{"compound": "amorphous InGaZnO4", "system": "O atom (bonded to 2 In, 1 Ga and 1 Zn; 2.87 Å from the defect) at interstitial H (charge +1; as a hydroxyl; nearest metals Zn at 2.2 Å, In at 2.6 Å, Ga at 2.7 Å, In at 2.8 Å and Ga at 2.9 Å)", "method": "LAK on r2SCAN geometries", "remark": "such values missed their lab check; a learned potential made the glass", "¹⁷O C_Q [MHz]": -1.70}